1. gaseous Ti(NMe2)(OH)3, name: (dimethylamido)trihydroxotitanium: B2GP-PLYP-D3(BJ)//ωB97X-D3(BJ) (remark: not checked against measurements) IE_v 8.40 eV, first adiabatic ionization energy 7.51 eV, EA (adiabatic) 0.27 eV, vertical electron detachment energy of the anion 0.92 eV
2. gaseous FeI(CO)4, name: tetracarbonyliodoiron: ωB97X-D3(BJ) zero-point vibrational energy (ZPVE) 0.939 eV